an O vacancy near the interface of SiO2 on 4H-SiC(1-100) (5.5 Å into the amorphous SiO2 from interface 1, at a site bonded to 2 Si) was studied in TASK (remark: one site in one model; the same calculation in HSE06 missed its lab check), where its U_eff = E(q+1) + E(q−1) − 2E(q) at q = +1 equals -0.22 eV.